First-principles data

At the r2SCAN level, an O atom (bonded to 1 In and 3 Zn; to 2 In and 2 Zn without the defect; 3.21 Å from the defect) at an O vacancy holding two H (charge 0; as two H on metals; the missing O was bonded to 1 In, 1 Ga and 2 Zn; nearest metals Ga at 1.9 Å, Zn at 2.1 Å, Zn at 3.1 Å, In at 3.3 Å and In at 3.4 Å) in non-crystalline InGaZnO4 formed by cooling at 270 kelvin per picosecond (remark: not checked against measurements; a learned potential made the glass; includes a lasting rearrangement of the glass; with the core hole its sign may differ) shows an O 1s BE shift (initial state only) vs. mean O BE of the defect-free film of -0.10 eV and an O 1s BE shift (initial state only, same atom, defective minus pristine) of 0.36 eV.